With DFT-LDA, we obtain for the (010) surface of In2SnTeO8 [Cmmm] (10.5 Å film) an electron affinity of 6.61 eV.